Calculated properties

[transition-state theory on r2SCAN+rVV10] AlN(0001) surface, elsewhere covered by H, reaction H2O(g) + C2H5* → OH* + C2H6(g) (exchange with a surface group; the molecule's H atom bonds to the surface group's C atom, and the rest of the molecule stays on the surface) at a surface Al atom, H on three top atoms in four, a neighbouring Al bears H, 1.00 nm² cell (remark: not checked against measurements; the surface rearranged as it relaxed): log10 surface reaction rate constant (s⁻¹, from the adsorbed state, 1100 °C) = 9.7, log10 surface reaction rate constant (s⁻¹, from the adsorbed state, 1350 °C) = 10.2, log10 surface reaction rate constant (s⁻¹, from the adsorbed state, 1600 °C) = 10.6
[HSE06 on r2SCAN geometries] amorphous phase of In-Ga-Zn-O with 5:1:6 cation stoichiometry, O atom (bonded to 1 In and 3 Zn at 1.96 to 2.14 Å), defect-free, quenched sample 7 (remark: such values missed their lab check; a learned potential made the glass): oxygen-17 quadrupolar coupling C_Q = 2.72 MHz
[a mean-field microkinetic model on r2SCAN+rVV10//rev-vdW-DF2 (worse than guessing on published processes)] thermal-mode ALD of Mo5Si3, step 1 MoI4, step 2 Si2Cl6, step 3 H2, on the Si-terminated Mo5Si3(110) growth surface, doses: 10 Pa for 2 s then 100 Pa for 10 s then 100 Pa for 10 s, with 5 s purges (remark: this model missed its lab check; growth from the precursor alone may be false; no growth of Mo5Si3; that may be false, as this functional puts deposition too far uphill): net Mo growth per cycle at 100 °C = 0.00 atoms/nm², net Si growth per cycle at 100 °C = 0.00 atoms/nm², net Mo growth per cycle at 200 °C = 0.00 atoms/nm², net Si growth per cycle at 200 °C = 0.00 atoms/nm², net Mo growth per cycle at 300 °C = 0.00 atoms/nm², net Si growth per cycle at 300 °C = 0.00 atoms/nm²
[r2SCAN] cubic BN, vacancy-assisted diffusion of substitutional fluorine on nitrogen sites, path: the lowest for long-range travel, charge +3 (remark: the pair may not be bound; a rival form or path lies close; not checked against measurements): ΔP_min, lowest principal value of the transition-state elastic dipole tensor less the orientational average of the ground-state one (P > 0 for expansion) = -8.9 eV, middle principal value of the elastic dipole difference between the transition state and the orientational average of the ground state, positive for expansion = -1.6 eV, max. principal value of the migration dipole tensor, transition state minus orientational average of the ground state (> 0 for expansion) = 35.4 eV
[RPBE on rescaled rev-vdW-DF2 geometries] nitrogen outdiffusion at the molybdenum (111) surface, the most weakly bound atom of an adsorbed layer of 9.7 N atoms/nm² (5 per cell), with the others left on the surface, from its most stable site 2.15 to 4.3 Å deep to that up to 2.15 Å deep (remark: not checked against measurements; the layer reconstructs the surface, and other reconstructions may be lower; a whole plane shifted sideways, so it may depend on the slab's size; the saddle leads to a state with another adatom moved): overall barrier height excluding zero-point energy = 0.81 eV
[HSE06 ΔSCF on r2SCAN+rVV10 geometries] HfO2(-111) (monoclinic, hydroxylated, 2.3 terminal OH nm⁻² + 2.3 bridging OH nm⁻²), surface Hf atom (bonded to 6 O, and to O of the adsorbate; 1.9 Å below the adsorbate-free surface's top heavy atom; one of 2 alike) beside the adsorbed product of the step W(CO)6 → W(CO)5* + CO, coverage 0.76 per nm² (remark: its lab check passed, but had no case like this; the product may have lower forms; less sure for a transition metal in a compound): Hf 4f7/2 relative binding energy (substrate line set to zero) = 0.19 eV
[r2SCAN+rVV10 on rescaled r2SCAN geometries] NiSi2 (Fm-3m), interstitial F, most stable site, F next to 8 Si and 6 Ni, F taken from HF with release of H2 (remark: not checked against measurements): heat of solution without zero-point correction = 2.39 eV, dissolution energy with r2SCAN zero-point correction = 2.32 eV
[transition-state theory on r2SCAN+rVV10] single W adatom on the Cu_0.75Zr_0.25 top layer of Cu(111) (remark: not checked against measurements; the adatom is metastable, as it's lower once it enters or rearranges the surface; the added element's arrangement is assumed; only a scale, as the barrier is under 3 kT): adatom hop rate per path along the easy diffusion direction at 25 °C = 6.1e+10 s⁻¹, adatom hop rate per path along the easy diffusion direction at 100 °C = 1.1e+11 s⁻¹, adatom hop rate per path along the easy diffusion direction at 250 °C = 2.2e+11 s⁻¹, adatom hop rate per path along the easy diffusion direction at 400 °C = 3.2e+11 s⁻¹
[HISS + one-dimensional multiphonon theory with HSE06 coupling] Si2N2O (Cmc21), Ge on Si's site, net spin 1 μB at charge -1 and 0 μB at charge -2 (remark: one charge is never the lowest (negative U); it has rearranged away from the named sites; the same atoms are lower as another defect; one vibration describes it poorly; depends on where the coupling is taken; such values missed their lab check badly, and real capture can be far faster): electron capture cross section by direct multiphonon emission at 300 K for the defect in charge state -1 = 4e-18 cm²
[rev-vdW-DF2//r2SCAN+rVV10] SnF4(001), reaction Sn(N2H4)* + N2H4(g) → Sn(N2H4)2* at a top Sn atom (originally bonded to 6 F), 1.65 nm² cell (remark: not checked against measurements): ΔE_uptake of the ligand = -1.25 eV
[r2SCAN] amorphous In-Zn oxide (In:Zn = 2:1), O atom (bonded to 3 In and 1 Zn at 2.15 to 2.39 Å), defect-free, quenched sample 5 (remark: such values missed their lab check; a learned potential made the glass; the sign means little, as η is near 1): oxygen-17 quadrupolar coupling C_Q = 2.71 MHz, EFG tensor asymmetry = 0.94
[r2SCAN on HSE06 geometries] zinc blende Si0.5Ge0.5, palladium replacing silicon (PdSi), an ordered alloy, charge +1, spin 1/2, about C3v symmetry, nucleus: Ge with 4 Si at 2.40 Å, 3.86 Å from the atom with the most spin, mean of 3 alike (remark: sensitive to the k-mesh; the isotropic part lacks core polarization): isotropic component of the germanium-73 hyperfine tensor = -9.36 MHz, ⁷³Ge axial hyperfine parameter b (defined by A∥ = a + 2b) = -1.92 MHz